{"compound": "monoclinic CLa4S2Se", "space_group": "No. 10", "method": "HISS", "density of states within about 0.2 eV of the Fermi level [states/eV per atom]": 0.263}
{"compound": "In4Ga2As3Sb3", "space_group": "P3m1", "method": "HSE06", "remark": "doubtful: it includes the strain energy of another functional's geometry", "energy of formation [eV/atom]": -0.24}
{"compound": "rhombohedral GdRbS2", "space_group": "No. 166", "method": "PBEsol", "net moment [μB/atom]": 1.75}
{"compound": "orthorhombic aluminium sulfide (Al2S3)", "space_group": "No. 60", "method": "PBEsol", "remark": "without LO-TO splitting", "top optical phonon [cm-1]": 436}
{"compound": "Bi2Te2O7", "space_group": "C2/m", "method": "PBEsol", "bulk modulus [GPa]": 35}
{"compound": "tetragonal CCoLu", "space_group": "No. 131", "method": "rev-vdW-DF2", "net moment [μB/atom]": 0.13}
{"compound": "PtPd6Au", "space_group": "Fm-3m", "method": "PBEsol", "bulk modulus [GPa]": 212}
{"compound": "tetragonal AlAs4GaMgSn", "space_group": "No. 82", "system": "at 4 GPa", "method": "HISS", "lowest optical phonon at the zone centre (negative if imaginary) [cm⁻¹]": 75.38}
{"compound": "trigonal CsCu3SSe", "space_group": "No. 156", "method": "r2SCAN+SOC", "hole mass (harmonic mean over directions) [m_e]": 0.653}
{"compound": "trigonal NbSSe3Ti", "space_group": "No. 156", "method": "HISS", "density of states within about 0.2 eV of the Fermi level [states/eV per atom]": 0.357}
{"compound": "tetragonal CsH4PdRb", "space_group": "No. 118", "method": "PBEsol", "energy of formation [eV/atom]": -0.31}
{"compound": "orthorhombic LaReSi2", "space_group": "No. 63", "method": "r2SCAN", "density of states within about 0.2 eV of the Fermi level [states/eV per atom]": 0.489}
{"compound": "LaInS2", "space_group": "R3m", "method": "HSE06", "lattice constant a [Å]": 4.248, "lattice constant c [Å]": 22.62, "density [g/cm³]": 4.477, "mean distance to the nearest neighbour [Å]": 2.939}
{"compound": "rhombohedral AlAuSe2", "space_group": "No. 166", "method": "AM05", "hole mass (harmonic mean over directions) [m_e]": 0.513}
{"compound": "monoclinic Bi3S3SbTe3", "space_group": "No. 6", "system": "-0.8% uniaxial strain along [010]", "method": "r2SCAN+D3(BJ)", "lattice constant a [Å]": 7.219, "lattice constant b [Å]": 4.123, "lattice constant c [Å]": 10.37, "density [g/cm³]": 6.806, "mean distance to the nearest neighbour [Å]": 2.895, "shortest distance from Sb to its first shell of neighbours [Å]": 2.686}
{"compound": "MgBeCd4Se2Te4", "space_group": "C2", "method": "PET-OMAD-S+D3(BJ) (machine-learned potential)", "transverse speed of sound in a polycrystal [km/s]": 1.638, "elastic Debye temperature [K]": 179.9}
{"compound": "CrFe4Co", "space_group": "F-43m", "system": "on the lattice of CrFe4Pd", "method": "r2SCAN", "remark": "without LO-TO splitting", "top optical phonon [cm-1]": 405}
{"compound": "hexagonal CoNi6Sb", "space_group": "No. 187", "method": "PBEsol", "density of states within about 0.2 eV of the Fermi level [states/eV per atom]": 1.170, "spin polarisation near the Fermi level [%]": -59.67, "shear modulus (Hill average) [GPa]": 78.24, "Young's modulus (Hill average) [GPa]": 208.7, "elastic constant C11 [GPa]": 331.8, "elastic constant C12 [GPa]": 162.2}
{"compound": "orthorhombic Hg2MgSe2Te", "space_group": "No. 44", "method": "mBJ", "hole mass (harmonic mean over directions) [m_e]": 0.271}
{"compound": "orthorhombic Ag3Au5", "space_group": "No. 38", "method": "HSE06", "bulk modulus [GPa]": 122}
{"compound": "orthorhombic AlGaLaZn2", "space_group": "No. 44", "method": "PET-OMat-S (machine-learned potential)", "energy of formation [eV/atom]": -0.49}
{"compound": "tetragonal H4MgNa2", "space_group": "No. 139", "method": "WC", "lowest optical phonon at the zone centre (negative if imaginary) [cm⁻¹]": 103.1}
{"compound": "HfNbCr4", "space_group": "F-43m", "method": "HSE06", "bulk modulus [GPa]": 238}
{"compound": "rhombohedral AgCo3NbNi", "space_group": "No. 160", "method": "LDA", "remark": "doubtful", "energy of formation [eV/atom]": -0.09}
{"compound": "CaGeN", "space_group": "P4/nmm", "system": "+2% uniaxial strain along [001]", "method": "r2SCAN", "lattice constant a [Å]": 3.631, "lattice constant c [Å]": 7.312, "density [g/cm³]": 4.366, "mean distance to the nearest neighbour [Å]": 2.044, "shortest distance from N to its first shell of neighbours [Å]": 1.848, "longest distance from N to its first shell of neighbours [Å]": 1.848}
{"compound": "trigonal AgCu2Mg3", "space_group": "No. 164", "method": "PET-OMat-S (machine-learned potential)", "lowest optical phonon at the zone centre (negative if imaginary) [cm⁻¹]": 83.26}
{"compound": "orthorhombic CuInSb2", "space_group": "No. 65", "method": "HSE06", "remark": "doubtful", "mean Fermi velocity [10⁵ m/s]": 9.377}
{"compound": "Zn4SiGeO8", "space_group": "F-43m", "method": "r2SCAN+D3(BJ)-ATM", "volume [Å³/atom]": 9.9}
{"compound": "tetragonal CoLuOP", "space_group": "No. 129", "method": "r2SCAN", "lowest optical phonon at the zone centre (negative if imaginary) [cm⁻¹]": 65.14}
{"compound": "rhombohedral C2Hf2Zr", "space_group": "No. 166", "method": "r2SCAN", "resistivity times mean free path, ρλ (along c) [10⁻¹⁶ Ω m²]": 23.33}
{"compound": "tetragonal InIrRhZr", "space_group": "No. 119", "method": "rSCAN", "energy of formation [eV/atom]": -0.80}
{"compound": "orthorhombic GeN", "space_group": "No. 58", "method": "r2SCAN+D3(BJ)", "highest zone-centre vibration of the computed cell [cm⁻¹]": 877.6}